DFT results

r2SCAN+rVV10 run on freestanding (011)-oriented antipolar Pbca Hf0.5Zr0.5O2 thin film with a thickness of 5 cation layers, 10.0 x 5.2 x 5.1 Å reference cell for hkl, interleaved Hf and Zr planes, uncovered surfaces (remark: not checked against measurements; it may have no barrier to the lower form; only metastable) finished: average metal–oxygen bond distance for O bonded to 2 cations on the side with the higher vacuum level = 2.01 Å, average Bader charge of 2-fold cation-coordinated oxygen at the higher-vacuum-level surface = -1.26 e, average metal–oxygen bond distance for O bonded to 3 cations on the side with the higher vacuum level = 2.15 Å, average Bader charge of 3-fold cation-coordinated oxygen at the higher-vacuum-level surface = -1.32 e
r2SCAN+rVV10 run on isolated slab with 6 metal-atom layers built from bulk ferroelectric Pca21 HfO2 in the (001) orientation, polar axis ∥ c, O→N substitution on the (+) face and H⁺ added on the (−) face, 1 each per cell (26 Å²) (remark: not checked against measurements) finished: ⟨M–O⟩ bond length of 2-coordinated O at the negative polar (P⁻) termination = 2.00 Å, Bader charge averaged over O atoms bound to 2 cations on the face with negative polarization charge = -1.25 e, ⟨M–O⟩ bond length of 3-coordinated O at the negative polar (P⁻) termination = 2.16 Å, Bader charge averaged over O atoms bound to 3 cations on the face with negative polarization charge = -1.35 e, ⟨d(M–OH)⟩ for μ_2-OH on the P− face = 2.16 Å, average net Bader charge of 2-fold cation-coordinated OH at the negative polar surface = -0.68 e
r2SCAN+rVV10 run on a free-standing (100) film of 6 cation layers cut from non-polar orthorhombic (Pbcn) ZrO2, indexed on a 5.0 × 5.6 × 5.2 Å cell, at +3% biaxial strain, bare (remark: not checked against measurements; the Pbcn crystal isn't quite a minimum) finished: average bond length of 2-fold coordinated surface O = 1.97 Å, average q_Bader of surface O bound to 2 cations = -1.23 e, average bond length of 3-fold coordinated surface O = 2.10 Å, average q_Bader of surface O bound to 3 cations = -1.32 e
r2SCAN+rVV10 run on a free-standing (110) film of 4 cation layers cut from rutile (P42/mnm) TiO2, at +2% biaxial strain, bare (remark: not checked against measurements) finished: average bond length of 2-fold coordinated surface O = 1.82 Å, average q_Bader of surface O bound to 2 cations = -1.03 e, average bond length of 3-fold coordinated surface O = 2.01 Å, average q_Bader of surface O bound to 3 cations = -1.21 e
r2SCAN+rVV10 run on a free-standing (100) film of 6 cation layers cut from rutile (P42/mnm) SnO2, at +2% biaxial strain, bare (remark: not checked against measurements) finished: average bond length of 2-fold coordinated surface O = 2.01 Å, average q_Bader of surface O bound to 2 cations = -1.15 e, average bond length of 3-fold coordinated surface O = 2.11 Å, average q_Bader of surface O bound to 3 cations = -1.27 e
r2SCAN+rVV10 run on unsupported monoclinic θ-Al2O3(010) film (C2/m, 3 cation layers), clean slab, indexed to a 11.8 × 2.9 × 5.6 Å bulk cell (remark: not checked against measurements; the film left that phase as it relaxed, and what it became depends on the search) finished: average bond length of 2-fold coordinated surface O = 1.71 Å, average q_Bader of surface O bound to 2 cations = -1.63 e, average bond length of 3-fold coordinated surface O = 1.85 Å, average q_Bader of surface O bound to 3 cations = -1.68 e